LDA + Landauer transport gives Co at the (11-22)[1-100] symmetric tilt boundary in hexagonal close-packed Ru (solute in place of Ru, solute density per area 4.23 nm⁻²) (remark: the same calculation in r2SCAN missed its lab check on pure metals' clean boundaries; the functionals differ widely on the added resistance; what a magnetic solute adds depends strongly on the functional; the functionals differ on the solute's moment; may not be converged; its magnetic state is unsure) an increase in resistance-area product over the clean boundary of 0.049 fΩ m², a specific resistance of 0.439 fΩ m², an electron reflection coefficient R (mean) of 42.4 % and a Landauer G/A of 0.9660 ×10¹⁵ S/m².